Calculated properties

Task: estimate the r2SCAN+rVV10 result for the reaction O-H* + O-ZnEt* → (O)2Zn* + C2H6 (later ligand exchange; following O-H* + ZnEt2 → O-ZnEt* + C2H6; the grafted Zn is bonded to one O and one OH of the surface) on hydroxylated rutile SnO$_2$(110) with 4.7 on-top OH and 4.7 bridging OH per square nanometre (1.29 nm² cell) (remark: sensitive to the slab's thickness).
Answer: H-C distance at the transition state (a bond that the reaction forms) 1.43 Å, Zn-O distance at the transition state (a bond that the reaction forms) 2.72 Å, O-H distance at the transition state (a bond that the reaction breaks) 1.23 Å, Zn-C distance at the transition state (a bond that the reaction breaks) 2.09 Å and lower bound on the transition state's imaginary frequency 1153 cm-1

Task: estimate the r2SCAN+rVV10 result for the reaction O-H* + (O)2AlMe* → (O)3Al* + CH4 (later ligand exchange; following O-H* + AlMe3 → O-AlMe2* + CH4 and then O-H* + O-AlMe2* → (O)2AlMe* + CH4; the grafted Al is bonded to two O and one OH of the surface) on hydroxylated α-Al2O3(0001), with 15.3 bridging OH per nm² (1.37 nm² cell).
Answer: H-C distance at the transition state (a bond that the reaction forms) 1.46 Å, O-H distance at the transition state (a bond that the reaction breaks) 1.23 Å, Al-C distance at the transition state (a bond that the reaction breaks) 2.11 Å and lower bound on the transition state's imaginary frequency 1279 cm-1

Q: What does r2SCAN+rVV10 give for the reaction O-H* + AlMeCl2 → O-AlCl2* + CH4 (first ligand exchange) on hydroxylated m-HfO$_2$($\bar{1}$11) with 2.3 terminal and 2.3 bridging OH per nm² (1.31 nm² cell)?
A: The H-C distance at the transition state (a bond that the reaction forms) is 1.49 Å, the Al-O distance at the transition state (a bond that the reaction forms) is 1.86 Å, the O-H distance at the transition state (a bond that the reaction breaks) is 1.17 Å, the Al-C distance at the transition state (a bond that the reaction breaks) is 2.15 Å and the lower bound on the transition state's imaginary frequency is 1152 cm-1.